sapphire (aluminum oxide), Na substitutional on Al, most stable geometry for each charge state
functional: HSEsol
remark: not checked against measurements
trap level E_t − E_v (−1/−2): 1.49 eV
pressure derivative of the (-1/-2) level position above the valence-band maximum: 2 meV/GPa
linear pressure coefficient of E_CBM − ε(-1/-2): 47 meV/GPa